DFT results

crystal; space group; case; theory; remark; result
SiC; F-43m; interstitial Na at the C core of the 90° Shockley partial, Burgers vector 1/6⟨112⟩, line along ⟨110⟩, glide plane (111), core structure: glide set, with the double-period reconstruction, one defect per 12.3 Å of line; r2SCAN meta-GGA; this method missed its lab check in Si; "defect–dislocation interaction energy, attraction counted as positive, Fermi energy 0.52 eV above the valence band edge 3.35 eV; defect–dislocation interaction energy, attraction counted as positive, Fermi energy 1.72 eV above the valence band edge 3.51 eV"
Si; #227; sulfur replacing silicon at the Shockley partial of 90° character, Burgers vector 1/6⟨112⟩, line along ⟨110⟩, glide plane (111), core structure: glide set, with the single-period reconstruction, one defect per 15.4 Å of line; dielectric-dependent r²SCAN hybrid on r²SCAN geometries; "the same calculation in r2SCAN missed its lab check; the clean core has a lower form, which was corrected for"; defect–dislocation binding energy at midgap EF, q = 0 at the core and q = +1 in the bulk, positive for attraction 1.50 eV
GaAs; #216; Sb substituting for As at the Ga core of a 30° Shockley partial, Burgers vector 1/6⟨112⟩, line along ⟨110⟩, glide plane (111), core structure: glide set, with its core atoms paired along the line, one defect per 16.0 Å of line; HSE06 on r²SCAN geometries; the same calculation in r2SCAN missed its lab check in Si; "defect–dislocation interaction energy, attraction counted as positive, Fermi energy 0.42 eV above the valence band edge 0.24 eV; defect–dislocation interaction energy, attraction counted as positive, Fermi energy 1.27 eV above the valence band edge 0.24 eV"
InP; F-43m; interstitial Ni at the In core of the 90° Shockley partial, Burgers vector 1/6⟨112⟩, line along ⟨110⟩, glide plane (111), core structure: glide set, with the double-period reconstruction, one defect per 16.7 Å of line; dielectric-dependent r²SCAN hybrid on r²SCAN geometries; "the same calculation in r2SCAN missed its lab check in Si; the clean core has a lower form, which was corrected for; includes the potential of a charged line, which depends on the cell"; defect–dislocation binding energy for q = +1, positive for attraction 1.08 eV
GaP; #216; Si substituting for P at the Ga core of a 90° Shockley partial, Burgers vector 1/6⟨112⟩, line along ⟨110⟩, glide plane (111), core structure: glide set, with the double-period reconstruction, one defect per 15.4 Å of line; r2SCAN meta-GGA; this method missed its lab check in Si; defect–dislocation binding energy for q = 0, positive for attraction 0.77 eV